Calculated properties

## amorphous Si57Al26Zr11B6 oxynitride with 45% N
r2SCAN+rVV10 results
remark: a learned potential made the glass
longitudinal speed of sound: 7.78 km/s
transverse speed of sound: 4.38 km/s

## amorphous Si50B39Ge11 oxide
r2SCAN+rVV10 results
remark: a learned potential made the glass; the cells have voids
longitudinal speed of sound: 4.92 km/s
transverse speed of sound: 2.83 km/s

## amorphous Si0.59Na0.33B0.08O1.47
r2SCAN+rVV10 results
remark: a learned potential made the glass
longitudinal speed of sound: 4.90 km/s
transverse speed of sound: 2.87 km/s

## amorphous aluminum boron oxynitride (Al0.53B0.47O1.186N0.209)
r2SCAN+rVV10 results
remark: a learned potential made the glass
longitudinal speed of sound: 7.43 km/s
transverse speed of sound: 4.03 km/s

## amorphous silicon aluminum boron strontium oxynitride (Si0.58Al0.15B0.14Sr0.13O0.562N0.776)
r2SCAN+rVV10 results
remark: a learned potential made the glass
longitudinal speed of sound: 7.56 km/s
transverse speed of sound: 4.24 km/s

## amorphous boron silicon yttrium oxynitride (B0.58Si0.24Y0.18O0.76N0.573)
r2SCAN+rVV10 results
remark: a learned potential made the glass
longitudinal speed of sound: 6.36 km/s
transverse speed of sound: 3.52 km/s

## amorphous silicon boron oxynitride (Si0.8B0.2O1.178N0.481)
r2SCAN+rVV10 results
remark: a learned potential made the glass
longitudinal speed of sound: 6.88 km/s
transverse speed of sound: 4.01 km/s

## amorphous silicon boron aluminum oxynitride (Si0.55B0.23Al0.22O0.71N0.71)
r2SCAN+rVV10 results
remark: a learned potential made the glass
longitudinal speed of sound: 8.19 km/s
transverse speed of sound: 4.76 km/s

## amorphous Si77B23 oxynitride with 23% N
r2SCAN+rVV10 results
remark: a learned potential made the glass
longitudinal speed of sound: 6.50 km/s
transverse speed of sound: 3.84 km/s

## amorphous Si47B25Zn16La12 oxide
r2SCAN+rVV10 results
remark: a learned potential made the glass
longitudinal speed of sound: 4.56 km/s
transverse speed of sound: 2.60 km/s

## amorphous Si59Mg27B14 oxynitride with 54% N
r2SCAN+rVV10 results
remark: a learned potential made the glass
longitudinal speed of sound: 8.05 km/s
transverse speed of sound: 4.55 km/s

## amorphous Si95B5 oxynitride with 59% N
r2SCAN+rVV10 results
remark: a learned potential made the glass
longitudinal speed of sound: 8.96 km/s
transverse speed of sound: 5.21 km/s

## amorphous silicon boron aluminum yttrium oxynitride (Si0.54B0.21Al0.16Y0.09O0.76N0.674)
r2SCAN+rVV10 results
remark: a learned potential made the glass
longitudinal speed of sound: 7.36 km/s
transverse speed of sound: 4.09 km/s

## amorphous Al57B43 oxide
r2SCAN+rVV10 results
remark: a learned potential made the glass
longitudinal speed of sound: 7.01 km/s
transverse speed of sound: 3.90 km/s

## amorphous Si38Al27Ca19B16 oxynitride with 38% N
r2SCAN+rVV10 results
remark: a learned potential made the glass
longitudinal speed of sound: 6.96 km/s
transverse speed of sound: 4.00 km/s

## amorphous silicon boron oxynitride (Si0.8B0.2O0.438N0.975)
r2SCAN+rVV10 results
remark: a learned potential made the glass
longitudinal speed of sound: 9.01 km/s
transverse speed of sound: 5.24 km/s

## amorphous silicon boron oxynitride (Si0.61B0.39O1.247N0.372)
r2SCAN+rVV10 results
remark: a learned potential made the glass
longitudinal speed of sound: 6.53 km/s
transverse speed of sound: 3.65 km/s

## amorphous Si0.52Ba0.3B0.18O1.61
r2SCAN+rVV10 results
remark: a learned potential made the glass
longitudinal speed of sound: 4.17 km/s
transverse speed of sound: 2.27 km/s

## amorphous Si0.71Zr0.2B0.09O1.96
r2SCAN+rVV10 results
remark: a learned potential made the glass
longitudinal speed of sound: 5.03 km/s
transverse speed of sound: 3.00 km/s

## glassy Si–Al–Mg–B–O–N (26.1 at.% Si, 6.4 at.% Al, 5.6 at.% Mg, 4.7 at.% B, 22.3 at.% O and 34.9 at.% N)
r2SCAN+rVV10 results
remark: a learned potential made the glass
longitudinal speed of sound: 8.50 km/s
transverse speed of sound: 4.86 km/s

## amorphous Si0.6B0.22Al0.18O1.8
r2SCAN+rVV10 results
remark: a learned potential made the glass; the cells have voids
longitudinal speed of sound: 5.49 km/s
transverse speed of sound: 3.25 km/s

## amorphous Si0.53Zn0.38B0.09O1.58
r2SCAN+rVV10 results
remark: a learned potential made the glass
longitudinal speed of sound: 5.06 km/s
transverse speed of sound: 2.90 km/s

## amorphous silicon yttrium boron oxynitride (Si0.45Y0.35B0.2O0.69N0.69)
r2SCAN+rVV10 results
remark: a learned potential made the glass
longitudinal speed of sound: 6.72 km/s
transverse speed of sound: 3.61 km/s

## amorphous silicon boron oxynitride (Si0.91B0.09O0.206N1.166)
r2SCAN+rVV10 results
remark: a learned potential made the glass
longitudinal speed of sound: 9.61 km/s
transverse speed of sound: 5.58 km/s